Simulation summary

Within DFT (LDA), Zr₂S₃ (010) in C2/m, No. 12 (5.4 Å thick) (remark: doubtful: it includes the strain energy of another functional's geometry) is found to have a specific surface energy of 0.88 J/m².

Within DFT (PBEsol), CaLaCo₄P₄ (101) in P4/mmm, No. 123 (7.1 Å thick) is found to have a specific surface energy of 1.34 J/m².

anatase TiO₂ (110) (5.3 Å thick) was studied in DFT (r2SCAN), where its VBM depth below vacuum equals 7.55 eV. Experiment gives TiO2 (anatase, I41/amd) an ionisation energy of 7.3 eV (valence band maximum relative to vacuum).

Within PET-OMAD-S (machine-learned potential), the (10-10) surface of La3In2Ga in P-3m1 (4.7 Å film) is found to have a specific surface energy of 0.77 J/m².

The (11-20) surface of LaNiCu2 in R3m (8.2 Å film) was studied in hybrid DFT (HSE06) (remark: doubtful: it includes the strain energy of another functional's geometry), where its specific surface energy equals 1.19 J/m².

Mg-site Ga (site 3 of 3) in Mg₃Cd₂Zn₃S₈ in Pm, No. 6 (site fraction 1/6) was studied in DFT (LDA) (remark: doubtful: it includes the strain energy of another functional's geometry), where its ΔE_sub equals 2.73 eV.

Within DFT (PBEsol), Nb₂ZrCr in Cmmm, No. 65 is found to have a DOS near EF (about ±0.4 eV) of 1.191 states/eV per atom, a G_VRH of 24.62 GPa, an isotropic Young's modulus in the Voigt–Reuss–Hill (VRH) scheme of 70.16 GPa, a Voigt-Reuss-Hill Poisson ratio ν_VRH of 0.425, a longitudinal sound velocity vl (polycrystalline) of 4.837 km/s and a vt (polycrystal) of 1.748 km/s.

Within SOGGA, ScCr₂Ga₄ in I4/mmm, No. 139 (remark: doubtful: it includes the strain energy of another functional's geometry) is found to have an enthalpy of formation of -0.32 eV/atom.

Within r2SCAN+D3(BJ), a neutral interstitial B atom in Y₂Rh₃Si in R3̄m, No. 166 (cell size N_atoms = 24) is found to have a DOS near EF (about ±0.4 eV) of 0.438 states/eV per atom.

Sn-site Ga (site 1 of 5) in Sn₅Ge₂Si₅ in P1, No. 1 (site fraction 1/10) was studied in DFT (PBEsol), where its ΔE_sub equals -0.18 eV.

Within r2SCAN+D3(BJ), Se-site P (site 1 of 2) in BaGa₂Se₄ in Cccm, No. 66 (site fraction 1/16) (remark: doubtful: it includes the strain energy of another functional's geometry) is found to have a ΔE_sub of 2.39 eV.

Co₃CuAl₂ (112̄0) in P3m1, No. 156 (5.2 Å thick) was studied in DFT (PBEsol), where its net magnetization equals 0.61 μB per atom.

Within MACE-MPA-0+D3(BJ) (machine-learned potential), neutral interstitial Ag in RbAgPtF₆ in P312, No. 149 (27-atom supercell, elemental reference states) is found to have an E_form of 1.14 eV.

In₈As₃Sb₅ in Cm, No. 8 was studied in DFT (PBEsol), where its mean atomic volume equals 32.2 Å3/atom.

Ca₂CdBi₂ (100) in Cmc2₁, No. 36 (7.1 Å thick) was studied in hybrid DFT (HSE06), where its VBM depth below vacuum equals 4.12 eV.

F substituting for S (site 1 of 4) in Bi3InS6 in Cmc21 (1 in 24) was studied in hybrid DFT (HSE06), where its computed widest DOS gap near the Fermi level EF equals 1.804 eV and its computed ε(lowest unoccupied) − ε(highest occupied) equals 0.000 eV.

Within DFT (PBEsol), Ir3Rh5Co8 in P3m1 is found to have a lattice parameter a of 2.623 Å and a c lattice constant of 33.14 Å.

Within DFT (PBEsol), Be substituting for Mn in MnAl in Pm-3m (25% Be) is found to have a DOS near EF (about ±0.4 eV) of 0.838 states/eV per atom, a spin polarisation near the Fermi level of -53.76 %, a total spin moment per cell of 4.341 μ_B and a maximum atom-resolved spin moment of 1.489 μ_B.

Within DFT (PBEsol), MgHg₄Te₅ (010) in R3m, No. 160 (6.9 Å thick) (remark: doubtful: the cell's symmetry or starting geometry may have kept it from a lower structure) is found to have a VBM depth below vacuum of 5.01 eV.

Within HSE06+D3(BJ), a sheet of Mn2CoO6 in P-31m (1 layer) is found to have a net magnetization of 0.78 μB per atom.

Zn-site Cu in Sr₃ZnPtO₆ in R3̄c, No. 167 (site fraction 1/4) was studied in HISS, where its computed ε(lowest unoccupied) − ε(highest occupied) equals 4.163 eV, its total spin moment per cell equals 1 μ_B and its maximum atom-resolved spin moment equals 0.749 μ_B.

Within DFT (r2SCAN), the (10-11) surface of Ni4Zn in R-3m (6.5 Å film) is found to have a net magnetization of 0.53 μB per atom.

RuH (110) in Fm3̄m, No. 225 (7.0 Å thick) was studied in HISS, where its DOS near EF (about ±0.2 eV) equals 0.472 states/eV per atom.

Within PET-OMat-S (machine-learned potential), Pd-site Ni (next to 4 In, 6 Pd and 4 Zn) in Pd₃ZnIn₂ in P4/mmm, No. 123 (site fraction 1/12) is found to have a ΔE_sub of 0.87 eV.

Within DFT (PBEsol), Mg₄La₂IrRh (010) in Amm2, No. 38 (10.4 Å thick) is found to have a specific surface energy of 1.02 J/m².

Within r2SCAN+D3(BJ), the (001) surface of Rb2TcBr2I4 in C2/m (12.6 Å film) is found to have an electron work function of 5.33 eV.

ScPt₂Si in Cmcm, No. 63 was studied in rVV10, where its DOS near EF (about ±0.4 eV) equals 0.310 states/eV per atom.

NiPt₇Cu in Imm2, No. 44 was studied in SOGGA, where its DOS near EF (about ±0.4 eV) equals 1.524 states/eV per atom.

Within DFT (PBEsol), RhCoPt₂ (112̄0) in R3̄m, No. 166 (4.0 Å thick) is found to have an electron work function of 5.02 eV.

Within PET-OMat-S (machine-learned potential), a neutral Zr monovacancy (site 1 of 2) in Zr₃Cr₂N₅ in C2/m, No. 12 (30-atom supercell, elemental reference states) is found to have an E_form of 2.19 eV.

Te-site Sb (site 2 of 4) in Cd₇Se₃Te₄ in P1, No. 1 (site fraction 1/8) was studied in PET-OMat-S (machine-learned potential), where its ΔE_sub equals 1.43 eV.

Sb-site As (4-fold site) in Ba₂Cu₄GeSb₃ in C222, No. 21 (site fraction 1/9) was studied in r2SCAN+SOC (remark: doubtful: it includes the strain energy of another functional's geometry), where its ΔE_sub equals -0.11 eV.